CsLi2SeCl [I4mm] | DFT-r2SCAN | volume 26 Å3/atom
CuPtAg4 [C2/m] | PET-MAD-S 1.6 (machine-learned potential) | K_0 116 GPa
HgInSe [P-6m2] | DFT-r2SCAN | density 6.642 g/cm^3 | mean nearest-neighbor separation 2.865 Å | lattice parameter along the a axis 4.000 Å | average distance from the In site to its 4 nearest neighbors 2.678 Å
ordered GaP0.5Sb0.5 [R3m], uniaxial strain ∥ [0001]: -2.4% | PET-MAD-S 1.6 (machine-learned potential) | energy relative to the unstrained structure 5.278 meV/atom | σ (uniaxial, tension positive) -2.876 GPa
orthorhombic calcium titanium trioxide | DFT-r2SCAN | average high-frequency dielectric constant 5.641 | static refractive index n(0) averaged over directions 2.375 [experimental value: electronic permittivity = 6 (from n squared), refractive index = 2.34 (perovskite, natural mineral)]
Ba2AgO3 [Immm] | DFT-HSE06 | K_0 84 GPa
ordered Ga0.2Al0.8N [Immm], +3% strain along [010], no Poisson relaxation | PET-OMat-S (machine-learned potential) | energy relative to the unstrained structure 8.865 meV/atom | σ (uniaxial, tension positive) 10.12 GPa
YbCo2 [Fd-3m] | SOGGA (remark: 4f moments left out) | total magnetic moment per atom 0.6 Bohr magnetons per atom
SrAg2Zn [R3m] | DFT-PBEsol (remark: without LO-TO splitting) | maximum zone-center phonon frequency (no LO-TO splitting) 173 cm^-1
LaAlO3 (lanthanum aluminium oxide) [Imma] | DFT-r2SCAN | density 6.513 g/cm^3 | mean nearest-neighbor separation 2.021 Å | lattice parameter along the a axis 5.360 Å | unit cell dimension b 7.572 Å | lattice parameter c 5.375 Å | mean Al–neighbor distance (6 nearest neighbors) 1.903 Å [experimental value: LaAlO3 (perovskite, R-3c): density = 6.532 g/cm³ (from unit-cell volume)]
AuSn [P2/m] | DFT-PBEsol | average distance from the Au site to its 12 nearest neighbors 3.154 Å
Zr8As3P [I4mm] | MACE-MPA-0 (machine-learned potential) | formation energy per atom -0.9 eV atom⁻¹
SrY2Se4 [Fd-3m] | DFT-r2SCAN | formation energy per atom -2.2 eV atom⁻¹
Hf3Ni2Cu [P4/mmm] | DFT-HSE06 | elastic stiffness constant C33 208.8 GPa | elastic stiffness constant C44 37.21 GPa | Poisson's ratio ν_H in the Hill approximation 0.364 | isotropic aggregate V_P 4.103 km s⁻¹ | isotropic aggregate V_S 1.896 km s⁻¹ | Debye temperature Θ_D from the average sound velocity 250.9 K
TiGaSi [Cmcm] | r2SCAN+SOC | formation energy per atom -0.5 eV atom⁻¹
Sc6Se3Te2O [C2/m] | SevenNet-l3i5 (machine-learned potential) | Voigt–Reuss–Hill shear modulus 37.65 GPa | Hill-averaged Young's modulus 97.92 GPa | highest Γ-point phonon frequency of the simulation cell 416.0 cm^-1 | ΔH_mix relative to Sc2SeTe (R-3m) and Sc2SeO (R-3m) 33.57 meV/atom | Poisson's ratio ν_H in the Hill approximation 0.300 | isotropic aggregate V_P 4.988 km s⁻¹